First-principles data

| Compound | Space group | Functional | r2SCAN electron-phonon coupling strength |
|---|---|---|---|
| CaIrSi₂ | Cmcm, no. 63 | linear response in r2SCAN | 0.70 |
| NaThRuH6 | F-43m | linear response in r2SCAN | 0.42 |
| CaYHg2 | Fm-3m | linear response in r2SCAN | 0.42 |
| Ba₂Pd | R3̄m, no. 166 | linear response in r2SCAN | 0.14 |
| CuBe | Pm3̄m, no. 221 | linear response in r2SCAN | 0.32 |
| Sr4NiPdCu2 | P-6m2 | linear response in r2SCAN | 0.17 |
| Zr₄Tc₃Pt | Im3̄m, no. 229 | linear response in r2SCAN | 0.23 |
| Zr₄Ni₃AuPb₄ | P4̄3m, no. 215 | linear response in r2SCAN | 0.15 |
| Nb₂CN | R3̄m, no. 166 | linear response in r2SCAN | 0.79 |
| ScAg₂ | I4/mmm, no. 139 | linear response in r2SCAN | 0.15 |
| Nb4TcSb | P3m1 | linear response in r2SCAN | 0.59 |